Crystal & Symmetry & System & Theory & Result \\
\hline
trigonal ZnCd$_2$Mg$_3$Se$_6$ & P3m1 & - & PBEsol & electron effective mass m* 0.12 m0 \\
monoclinic NiCoIr$_2$ & C2/m & +0.75% uniaxial strain along [100] & PBEsol & atomic volume 13 Å3/atom \\